Task: estimate the harmonic transition-state theory on RPBE//rev-vdW-DF2 result for the reaction ZrI4* + SiCl3* → ZrI3* + SiCl3I* on Si-terminated ZrSi2(021) (axes c < a < b) (remark: close to its periodic image, so may depend on the cell's size; a lower minimum than the products' lies just after the saddle).
Answer: log10 of the site-normalized backward rate constant in s⁻¹ at unit coverages, 300 °C 4.9

Task: estimate the harmonic transition-state theory on r2SCAN+rVV10//rev-vdW-DF2 result for Ti(CH3)2* + H* → Ti(CH3)* + CH4* on the Si-terminated C49-TiSi2(021) surface (lattice parameters a < c < b) (remark: the same calculation in rev-vdW-DF2 missed its lab check on barriers; the barrier may be far too high, as the path may not begin at the reactant's lowest pose; the path may not begin at the reactant's pose).
Answer: log10 of the site-normalized backward rate constant in s⁻¹ at unit coverages, 300 °C 1.3

Q: What does harmonic transition-state theory on optB88-vdW//rev-vdW-DF2 give for the reaction Al(CH3CH(CH2)CH3)2(CH2CHCH2)* → Al(CH3CH(CH2)CH3)(CH2CHCH2)* + CH3CH(CH2)CH3* on Al/Rh-terminated RhAl(110) (remark: the same calculation in rev-vdW-DF2 missed its lab check on barriers; no saddle was found on the path)?
A: The log10 of the site-normalized backward rate constant in s⁻¹ at unit coverages, 300 °C is 10.3 and the common logarithm of the reaction probability per molecule striking the surface from the gas at 300 °C is 0.0.

Task: estimate the harmonic transition-state theory on RPBE//rev-vdW-DF2 result for the reaction Ru(chd)(CO)3* → Ru(chd)(CO)2* + CO* on Ru/Si-terminated CsCl-type RuSi(110) (chd: 1,3-cyclohexadiene) (remark: DFT didn't follow the whole path; the saddle is mainly another motion than the bond's breaking).
Answer: log10 of the site-normalized backward rate constant in s⁻¹ at unit coverages, 300 °C -3.7 and common logarithm of the reaction probability per molecule striking the surface from the gas at 300 °C -14.2

Task: estimate the harmonic transition-state theory on r2SCAN+rVV10//rev-vdW-DF2 result for the reaction SiH3OC(CH3)(CHC(CH3)(O))* → acac* + SiH3* on Si-terminated PtSi(011) (axes b < a < c) (acac: acetylacetonate) (remark: the same calculation in rev-vdW-DF2 missed its lab check on barriers; the saddle is mainly another motion than the bond's breaking).
Answer: log10 of the site-normalized backward rate constant in s⁻¹ at unit coverages, 300 °C -2.3 and common logarithm of the reaction probability per molecule striking the surface from the gas at 300 °C 0.0

Task: estimate the harmonic transition-state theory on RPBE//rev-vdW-DF2 result for the reaction Si2Cl6* → SiCl2SiCl3* + Cl* on Si-terminated NbSi2(10-12).
Answer: log10 of the site-normalized backward rate constant in s⁻¹ at unit coverages, 300 °C -0.8 and common logarithm of the reaction probability per molecule striking the surface from the gas at 300 °C -15.3

Task: estimate the harmonic transition-state theory on optB88-vdW//rev-vdW-DF2 result for 1,3-CHD_ads → cyclo[CH2CHCHCHCHCH]_ads + H_ads on the (10-11) facet of Ru (chd: 1,3-cyclohexadiene) (remark: the same calculation in rev-vdW-DF2 missed its lab check on barriers).
Answer: log10 of the site-normalized backward rate constant in s⁻¹ at unit coverages, 300 °C 5.7 and common logarithm of the reaction probability per molecule striking the surface from the gas at 300 °C 0.0

Task: estimate the harmonic transition-state theory on rev-vdW-DF2 result for acac* + H2O2* → Hacac* + OOH* on Rh(111) (Hacac: acetylacetone (enol), acac: acetylacetonate) (remark: this method missed its lab check on barriers; a bond is so stretched that an adsorbate may be little more than its pieces; the path may rise further; only an estimate, as no saddle converged).
Answer: log10 of the site-normalized backward rate constant in s⁻¹ at unit coverages, 300 °C 11.3

Task: estimate the harmonic transition-state theory on RPBE//rev-vdW-DF2 result for HfCl2(ads) → HfCl(ads) + Cl(ads) on HfN(100) with mixed Hf/N termination (remark: the program warned about an electronic state).
Answer: log10 of the site-normalized backward rate constant in s⁻¹ at unit coverages, 300 °C 7.8

Q: What does harmonic transition-state theory on r2SCAN+rVV10//rev-vdW-DF2 give for the reaction Ir(Me-amd)* + H* → Ir* + HMe-amd* on Si-terminated IrSi(011) (axes b < a < c) (HMe-amd: N,N'-dimethylacetamidine, Me-amd: N,N'-dimethylacetamidinate) (remark: the same calculation in rev-vdW-DF2 missed its lab check on barriers; the saddle is only one stage's, and another may be higher; DFT didn't follow the whole path)?
A: The log10 of the site-normalized backward rate constant in s⁻¹ at unit coverages, 300 °C is 9.2.

Q: What does harmonic transition-state theory on RPBE//rev-vdW-DF2 give for the surface reaction Al(acac)Cl2(ads) → AlCl2(ads) + acac(ads) on CoAl(110) with Al/Co termination (acac: acetylacetonate)?
A: The log10 of the site-normalized backward rate constant in s⁻¹ at unit coverages, 300 °C is 10.2 and the common logarithm of the reaction probability per molecule striking the surface from the gas at 300 °C is -15.2.

Q: What does harmonic transition-state theory on optB88-vdW//rev-vdW-DF2 give for the reaction MoF6* + AlH2* → MoF5* + AlH2F* on Mo(110) (remark: the same calculation in rev-vdW-DF2 missed its lab check on barriers; a lower path, on which other bonds change too, may exist; only an estimate, as no saddle converged)?
A: The log10 of the site-normalized backward rate constant in s⁻¹ at unit coverages, 300 °C is -11.0.

Task: estimate the harmonic transition-state theory on r2SCAN+rVV10//rev-vdW-DF2 result for the reaction SiH2CH2CHCH2* → SiHCH2CHCH2* + H* on Ni/Si-terminated NiSi(111) (remark: the same calculation in rev-vdW-DF2 missed its lab check on barriers; the surface itself rearranges; the barrier may be too low, as DFT didn't follow the whole path).
Answer: log10 of the site-normalized backward rate constant in s⁻¹ at unit coverages, 300 °C 3.8

Q: What does harmonic transition-state theory on RPBE//rev-vdW-DF2 give for chlorine transfer from adsorbed SiCl3N(C(CH3)(NCH3))(CH3) to the Si-terminated (111) face of CoSi2 (forming SiCl2N(C(CH3)(NCH3))(CH3)* + Cl*) (remark: the saddle is mainly another motion than the bond's breaking)?
A: The log10 of the site-normalized backward rate constant in s⁻¹ at unit coverages, 300 °C is -7.9 and the common logarithm of the reaction probability per molecule striking the surface from the gas at 300 °C is -25.7.

Q: What does harmonic transition-state theory on RPBE//rev-vdW-DF2 give for cleavage of Ti(CH2)Cl3* into TiCl3* and CH2* on γ-TiAl(110) terminated by Al (remark: may include the slab's own magnetism; the saddle has no imaginary mode on a rigid slab)?
A: The log10 of the site-normalized backward rate constant in s⁻¹ at unit coverages, 300 °C is 8.2.

Task: estimate the harmonic transition-state theory on rev-vdW-DF2 result for AlCl2I(ads) → AlClI(ads) + Cl(ads) on NiAl(110) with mixed Al/Ni termination (remark: this method missed its lab check on barriers).
Answer: log10 of the site-normalized backward rate constant in s⁻¹ at unit coverages, 300 °C 10.7 and common logarithm of the reaction probability per molecule striking the surface from the gas at 300 °C 0.0